First-principles data

1. (100) slab in vacuum with 4 cation layers cleaved from bulk α-PbO$_2$-type TiO$_2$ (space group Pbcn), indices defined for lattice constants 4.5, 5.5, 4.9 Å, nothing adsorbed: LDA on r²SCAN+rVV10 geometries (remark: not checked against measurements; these methods wrongly put other TiO2 phases below rutile) energy with the rutile-structured bulk (P42/mnm) taken as zero 601.1 meV per cation, energy of the parent bulk crystal relative to bulk rutile (P42/mnm) -28.2 meV per cation